r2SCAN run on ordered Sc0.125Al0.875N (Cm, #8), substitutional Nb impurity at the Sc site, chemically ordered alloy (remark: the spin is unsure) finished: number of unpaired spins in charge state +2 = 0.0, number of unpaired spins in charge state +1 = 1, number of unpaired spins in charge state 0 = 2, number of unpaired spins in charge state -1 = 3, m_loc(Nb), q = +1, PAW-sphere projection = 0.70 μB, m_loc(Nb), q = 0, PAW-sphere projection = 1.33 μB
r2SCAN run on cubic Sc2O3, Au in an interstitial position (remark: the spin is unsure; a lower state may be missing) finished: number of unpaired spins in charge state +5 = 0.0, number of unpaired spins in charge state +4 = 1, number of unpaired spins in charge state +2 = 1, number of unpaired spins in charge state +1 = 0.0, number of unpaired spins in charge state -1 = 0.0, m_loc(Au), q = +4, PAW-sphere projection = 0.29 μB
r²SCAN+rVV10 run on 2H-MoTe2 (P63/mmc), Ba on Mo's site (remark: the spin is unsure) finished: number of unpaired spins in charge state +1 = 1, number of unpaired spins in charge state -1 = 1, m_loc(Ba), q = +1, PAW-sphere projection = 0.01 μB, m_loc(Ba), q = -1, PAW-sphere projection = 0.01 μB
r²SCAN+rVV10 run on ordered Mg0.5Zn0.5Se (P-4m2, #115), substitutional Ge impurity at the Mg site, chemically ordered alloy finished: number of unpaired spins in charge state +2 = 0.0, number of unpaired spins in charge state +1 = 1, number of unpaired spins in charge state 0 = 0.0, m_loc(Ge), q = +1, PAW-sphere projection = 0.17 μB
r2SCAN run on InAlP2 (P-4m2), Mg on Al's site finished: number of unpaired spins in charge state 0 = 1, number of unpaired spins in charge state -1 = 0.0, m_loc(Mg), q = 0, PAW-sphere projection = 0.00 μB
r2SCAN run on rutile GeO2 (P42/mnm, #136), substitutional Pd impurity at the Ge site (remark: the spin is unsure) finished: number of unpaired spins in charge state 0 = 0.0, number of unpaired spins in charge state -1 = 1, m_loc(Pd), q = -1, PAW-sphere projection = 0.64 μB
r2SCAN run on MgAl2O4 spinel (Fd-3m), interstitial P (remark: the spin is unsure; a lower state may be missing) finished: number of unpaired spins in charge state +3 = 0.0, number of unpaired spins in charge state +1 = 0.0, number of unpaired spins in charge state 0 = 1, number of unpaired spins in charge state -1 = 0.0
r2SCAN run on PbZrO3 (Pbam, #55), Ru in an interstitial position (remark: a lower state may be missing; the spin is unsure) finished: number of unpaired spins in charge state +5 = 3, number of unpaired spins in charge state +2 = 0.0, number of unpaired spins in charge state +1 = 1, number of unpaired spins in charge state 0 = 0.0, number of unpaired spins in charge state -2 = 0.0, number of unpaired spins in charge state -4 = 0.0
r2SCAN run on Zn2SnO4 (P4122), W on Zn's site, on the 4a site with 6 O neighbours at a mean 2.13 Å (remark: a lower state may be missing; the spin is unsure) finished: number of unpaired spins in charge state +4 = 0.0, number of unpaired spins in charge state +3 = 1, number of unpaired spins in charge state +2 = 2, m_loc(W), q = +3, PAW-sphere projection = 0.83 μB, m_loc(W), q = +2, PAW-sphere projection = 1.67 μB
r2SCAN run on ordered Mg0.25Zn0.75Se (P-43m, #215), substitutional Na impurity at the Zn site, chemically ordered alloy finished: number of unpaired spins in charge state 0 = 1, number of unpaired spins in charge state -1 = 0.0
r²SCAN+rVV10 run on ordered AlSb0.75As0.25 (P-43m, #215), Cr in an interstitial position, chemically ordered alloy (remark: a lower state may be missing) finished: number of unpaired spins in charge state +2 = 4, number of unpaired spins in charge state +1 = 5, m_loc(Cr), q = +2, PAW-sphere projection = 3.43 μB, m_loc(Cr), q = +1, PAW-sphere projection = 3.70 μB
r2SCAN run on Si2CN4 (Aea2, #41), substitutional Be impurity at the Si site finished: number of unpaired spins in charge state -1 = 1, number of unpaired spins in charge state -2 = 0.0